Formula & Symmetry & Functional & Theoretical energy band gap [eV] \\
\hline
Ti3NbCN3 & Pmm2 & TM & 0.0 \\